Calculated properties

yttrium nickel palladium silicide (Y4Ni3PdSi2) [Cm, #8] / GGA-PBEsol / ΔEf -0.75 eV/atom
FeCd4OTeSe3 [P1, #1] / r²SCAN / ΔEf -0.65 eV/atom
CeHg intermetallic [Pm-3m, #221] / LDA (remark: doubtful: it includes the strain energy of another functional's geometry) / ΔEf -0.26 eV/atom
titanium tin oxide (Ti2SnO6) [P-31m, #162] / r²SCAN+D3(BJ)-ATM / ΔEf -2.83 eV/atom
NiCuAl intermetallic [Cmcm, #63] / r²SCAN / ΔEf -0.42 eV/atom
Au3Ag2 intermetallic [P4/m, #83] / HSE (remark: doubtful: it includes the strain energy of another functional's geometry) / ΔEf -0.06 eV/atom
Ag2AuSiSe4 [I-42m, #121] / r²SCAN / ΔEf -0.20 eV/atom
In3Rh3Nb3LiNa2 [Imm2, #44] / r²SCAN+SOC / ΔEf -0.20 eV/atom